First-principles data

crystal; space group; case; theory; remark; result
the gas-phase dissociative ionization e⁻ + Cr(CO)5(NCMe) → Cr(CO)4(NCMe)⁺ + CO + 2 e⁻; -; NCMe: acetonitrile; ωB97M-V//ωB97X-D3(BJ); "not checked against measurements; far from the other functionals; the double hybrid and the other functionals disagree; a ground state's spin is unsure"; E_th (thermochemical, 0 K) 7.65 eV
HfF4 surface with (-111) orientation; -; reaction Hf(NMe2)2* + 2 F* → Hf vacancy + HfF2(NMe2)2(g) at a top Hf atom (originally bonded to 6 F), simulation cell with a 1.78 nm² cross-section parallel to the surface; ωB97M-V//r²SCAN+rVV10; "not checked against measurements; a state may be metastable"; energy required for desorption of the etch product 3.55 eV
interstitially incorporated H close to where an amorphous HfO2 film meets a single layer of WS2; -; 0.4 Å into monolayer WS2 from interface 2, bonded to 1 O in charge state +1 and to 1 Hf in charge state -1; r²SCAN+rVV10; "one site in one model; one charge is only metastable; the same calculation in HSE06 missed its lab check"; "Fermi level at the +1/0 charge-state crossover, relative to the monolayer WS2 VBM 3.75 eV; Fermi level at the +1/-1 charge-state crossover, relative to the monolayer WS2 VBM 2.30 eV"
pristine (001) facet of m-HfO2; -; "surface Hf atom (bonded to 6 O, and to F of the adsorbate; 1.1 Å below the adsorbate-free surface's top heavy atom) beside reacted MoF6 (split into F4Mo (on Hf and O) and 2 × F (on Hf)), 0.95 nm⁻² coverage"; r²SCAN ΔSCF on r²SCAN+rVV10 geometries; "its lab check passed, but had no case like this; the surface is metastable, as it has a lower form; other products may be lower; less sure for a transition metal in a compound"; "E_B(Hf 4f7/2) − E_B(substrate Hf 4f7/2) -0.02 eV; initial-state contribution to the Hf 4f7/2 core-level shift relative to the substrate peak -0.21 eV; relaxation contribution to the Hf 4f7/2 chemical shift with respect to the substrate peak 0.19 eV"
amorphous mixed oxide of indium, gallium and zinc in the atomic proportions 2:1:1; -; "O atom (bonded to 2 In and 1 Ga; 3.64 Å from the defect) at an O vacancy (charge +2; the missing O was bonded to 3 In and 1 Zn; nearest metals In at 2.2 Å, In at 2.4 Å, In at 2.4 Å, Zn at 2.9 Å and Ga at 3.5 Å)"; HSE06 on r²SCAN geometries; "such values missed their lab check; a learned potential made the glass; includes a lasting rearrangement of the glass"; C_Q (e²qQ/h) of ¹⁷O 3.87 MHz
bare (100) face of TiN; -; "F atom (bonded to Ta, and to Ti of the surface; one of 4 alike) of intact adsorbed TaF5, 0.86 nm⁻² coverage"; PBEsol ΔSCF on r²SCAN+rVV10 geometries; not checked against measurements; ΔE_B(F 1s) + Φ(adsorbate-free surface), relative to the average over 5 F bonded to Ta in gaseous TaF5 -4.38 eV
ordered Hf0.5Zr0.5O2; Pc; complex formed by Si at the Hf position and Ga at the Hf position, polar orthorhombic phase, Hf and Zr in alternate (001) planes, charge -1, C1 symmetry, local vibrational mode: the 3rd highest of 3; DFT (r2SCAN); its lab check passed, but had no case like this; "ω_harm 837 1/cm; harmonic LVM frequency ω with ³⁰Si instead of ²⁸Si as the defect Si atom 826 1/cm; ¹⁸O-labelled mode wavenumber in the harmonic approximation (label replacing one ¹⁶O at 1.66 Å from the Si of the defect) 823 1/cm"
hydroxylated anatase TiO2(001), with 4.7 terminal OH per nm²; -; "O atom (in HO2; bonded to H and O, and to Ti of the surface; donating an H bond to O) of the adsorbed product of the step OH* + H2O2 → OOH* + H2O, coverage 0.78 per nm²"; HSE06 ΔSCF on r²SCAN+rVV10 geometries; "not checked against measurements; the real surface's full reconstruction is left out; the product may have lower forms; less sure, as electrons probably drifted into a level that the hole pulls down"; O 1s core-level shift with respect to O bound to H and another O in gaseous H2O2 -1.60 eV
MgO; Fm-3m; Sc at the Mg position, N↑ − N↓ equivalent to 0 μB at q = +1 and 1 μB at q = 0; hybrid DFT (HSE06); such energies were too low in their lab check; "E_abs for electron photoemission to the conduction band from q = 0 (vertical) 1.58 eV; vertical emission energy for radiative capture of a hole by the defect in charge state 0 4.96 eV"
zinc blende GaAs; F-43m; complex formed by an As vacancy defect and B at the Ga position, charge 0, spin 1/2, about Cs symmetry, nucleus: Ga with 4 As at 2.44 to 2.49 Å, 3.9 Å from the atom with the most spin, mean of 2 alike; r²SCAN on HSE06 geometries; this charge is never the stable one; N↑ − N↓ in the atom's Voronoi cell 0.008 electrons
4H-SiC; P63mc; complex formed by an interstitial F atom and vanadium at the Si position, 4H polytype, charge -1, spin 1/2, on the hexagonal site of Si, about Cs symmetry, nucleus: Si with 4 C at 1.84 to 1.89 Å, 3.11 Å from the atom with the most spin, mean of 2 alike; PBEsol on HSE06 geometries; a mean over unlike nuclei or directions; N↑ − N↓ in the atom's Voronoi cell 0.005 electrons
gaseous MoO2Cl2(py); -; name: dichlorodioxo(pyridine)molybdenum; binary-encounter-Bethe (BEB) theory on G0W0 levels//ωB97X-D3(BJ); not checked against measurements; "total ionisation cross section σ_ion for 12 eV electrons 0.682 Å²; total ionisation cross section σ_ion for 15 eV electrons 3.59 Å²; total ionisation cross section σ_ion for 20 eV electrons 9.44 Å²; total ionisation cross section σ_ion for 30 eV electrons 17.9 Å²; total ionisation cross section σ_ion for 50 eV electrons 25.2 Å²; total ionisation cross section σ_ion for 70 eV electrons 27.0 Å²"
Cu_Al substitutional defect at the Al3Sc(111)/Ru(0001) coincidence-lattice interface; -; 0.87 nm² of interface per solute atom, supercell with 3:13 surface cells, rotation angle 16.1°, in-plane strains in Ru of 2.7% and 2.7%; DFT (r2SCAN); "not checked against measurements; an idealized interface, with no sites tried inside the Ru; the conductor would break within itself first"; E_FS^seg, bulk Al3Sc substitutional site to Al3Sc fracture surface (negative if bound) 0.48 eV
Si2H6 adsorbed on hydroxylated bixbyite In2O3(111), with 3.4 bridging OH per nm²; -; coverage 0.56 per nm², intact; rev-vdW-DF2//r²SCAN+rVV10; "not checked against measurements; at best metastable, as a reacted form is lower in r2SCAN+rVV10; a bond of the surface opens"; E_slab+ads − E_slab − E_ads,free -0.53 eV
CH2CCHCCH2* → CH2CCHCCH* + H* on η2-CuAl(001) (Al/Cu-terminated, axis convention b < c < a); -; -; harmonic transition-state theory on rev-vdW-DF2; this method missed its lab check on barriers; "log10(k_f/s⁻¹) at 200 °C -0.4; log10(k_f/s⁻¹) at 300 °C 2.0; log10(k_f/s⁻¹) at 400 °C 3.7; 300 °C reverse rate constant per site at unit coverages, log10(k/s⁻¹) 5.7"
bare β-Ga2O3(010); -; Cl atom (bonded to Hf, and to 2 Ga of the surface) of intact adsorbed HfCl4, coverage 0.73 per nm²; PBEsol ΔSCF on r²SCAN+rVV10 geometries; "its lab check passed, but had no case like this; the surface is metastable, as it has a lower form; at best metastable, as a reacted form is lower; a bond of the surface opens"; Cl 2p3/2 core ionization energy (relative to the vacuum level of the surface with no adsorbate, calibrated using one experimental peak) 205.69 eV
SiH3SiH2* on Ni/Si-terminated NiSi(111) bearing 1.9 pre-adsorbed N,N′-dimethylacetamidinate (Me-amd) ligands per nm²; -; 1.54 nm² cell, Me-amd: N,N'-dimethylacetamidinate; rev-vdW-DF2; "the layer rearranges into a higher form than its reference, and a lower one may exist; the search may have missed a lower arrangement of the layer"; "adsorbate net charge from Bader charge analysis -0.19 e; Δφ on adsorption -0.25 eV; highest-frequency harmonic mode of the adsorbate 2147 1/cm"
bare Si(100) in the buckled-dimer p(2×2) phase; -; reaction GaEt3 → GaEt2* + Et* (dissociative adsorption), calculated in a cell of 1.18 square nanometers; r²SCAN+rVV10; not checked against measurements; "reactant E_ad (negative for exothermic adsorption) -1.35 eV; reaction energy ΔE_r with respect to the isolated reactants -3.18 eV; ΔE from isolated reactants to the product in its lowest-energy configuration found -3.34 eV"
amorphous mixed oxide of indium, gallium and zinc in the atomic proportions 1:4:1; -; "O atom (bonded to 3 Ga; 3.33 Å from the defect) at an O vacancy holding two H (charge 0; as two H on metals; the missing O was bonded to 3 Ga; nearest metals Ga at 2.1 Å, Ga at 2.3 Å, Ga at 2.9 Å, Zn at 3.0 Å and Ga at 3.2 Å)"; DFT (r2SCAN); "not checked against measurements; a learned potential made the glass; includes a lasting rearrangement of the glass; with the core hole its sign may differ"; "O 1s binding energy shift in the initial-state approximation, relative to the O mean in the pristine film 0.77 eV; initial-state oxygen 1s core-electron binding energy minus that of the same atom without the defect 0.09 eV"
nitrogen vacancy near the Al2O3/Al0.25Ga0.75N(0001) interface; -; 6.1 Å into the Al0.25Ga0.75N from interface 2, the N face, (000-1), of Al0.25Ga0.75N against Al2O3, total charge +1, reaction: the N vacancy + H2 → 2 H on its cations; hybrid DFT (HSE06); "one path at one site in one model; the H2 is bound to the site; the start is hardly a minimum; not checked against measurements"; reaction energy ΔE_r (E_FS − E_IS) -1.81 eV
the reaction Zr(N(CH3)2)* → Zr(CH3NCH2)* + H* on Al-terminated D023-ZrAl3(110); -; -; optB88-vdW//rev-vdW-DF2; this method puts whole depositions too far uphill; reaction energy relative to isolated adsorbed species, without coadsorbate interactions 0.26 eV
bare Cu(111); -; "O atom (in CO; bonded to C; one of 2 alike) of the adsorbed product of the step W(CO)5* → W(CO)4* + CO* (earlier: W(CO)6 dissociates at its bond to CO), coverage 1.14 per nm²"; RPBE ΔSCF on r²SCAN+rVV10 geometries; "its lab check passed, but had no case like this; the product may have lower forms"; O 1s binding energy (referenced to the Fermi level, calibrated to one measured line) 531.33 eV
bare Ta(110) surface; -; etch step CH3F(g) → CH3 (on 3 Ta) + F (on 3 Ta) (CH3F breaking its C-F bond), simulation cell with a 1.23 nm² cross-section parallel to the surface; transition-state theory on r²SCAN+rVV10; not checked against measurements; "log10 of the reaction rate per free site (s⁻¹) from the gas at 1 Torr and 25 °C 3.9; log10 of the reaction rate per free site (s⁻¹) from the gas at 1 Torr and 250 °C 3.6; log10 of the reaction rate per free site (s⁻¹) from the gas at 1 Torr and 600 °C 3.8; log10 of the rate constant (s⁻¹) from the adsorbed state at 25 °C 7.0; log10 of the rate constant (s⁻¹) from the adsorbed state at 250 °C 9.7; log10 of the rate constant (s⁻¹) from the adsorbed state at 600 °C 11.2"
aqueous Ge-O scission with OH⁻ as the etching species (Ge(OH)-OGeOH cluster for GeO); -; 1 M etchant, 3 more waters treated explicitly, associative channel; ωB97M-V/SMD//B3LYP-D4; this method missed its lab check; Gibbs free energy of the product complex relative to the separated reactants at 25 °C -47.0 kJ mol⁻¹